We ran transition-state theory on rev-vdW-DF2//r2SCAN+rVV10 on bis(ethylbenzene)molybdenum adsorbed on methylated amorphous SiO2 (a model of SiOCH), with 2.8 Si-CH3 and 1.4 OH per nm² (1.45 nm² cell, gas at 10 Pa) (remark: not checked against measurements; one patch of a glass that a learned potential made; the slab may have a lower form) and found that its log₁₀ of the equilibrium fractional surface coverage of the undissociated molecule at 250 °C, reactions excluded is -7.7.
We ran transition-state theory on rev-vdW-DF2//r2SCAN+rVV10 on RuO4 adsorbed on a full inhibitor layer of butyltrihydroxysilane (bound by Si(nBu)(OH)3 + NH2* → SiC4H11O3* + NH3; 3.4 per nm²), less one molecule per cell, on a-Si$_{3}$N$_{4}$ with 4.3 NH$_{2}$/nm² and 4.3 NH/nm² (1.16 nm² surface unit cell, gas-phase pressure of 10 Pa) (remark: not checked against measurements; one patch of a glass that a learned potential made; the reference layer relaxed to a lower form; the slab has a lower form; with estimated vibrations) and found that its log₁₀ of the equilibrium fractional surface coverage of the undissociated molecule at 250 °C, reactions excluded is -5.1.
When bis(tert-butylimido)bis(dimethylamido)molybdenum adsorbed on a full inhibitor layer of trimethoxy(propyl)silane (bound by Si(nPr)(OMe)3 → SiC5H13O2* + CH2O* + ½ H2; 2.0 per nm²) on clean (110) facet of W (1.48 nm² surface unit cell, gas-phase pressure of 10 Pa) is calculated with transition-state theory on rev-vdW-DF2//r2SCAN+rVV10 (remark: not checked against measurements; with estimated vibrations), the log₁₀ of the equilibrium fractional surface coverage of the undissociated molecule at 250 °C, reactions excluded is -9.4.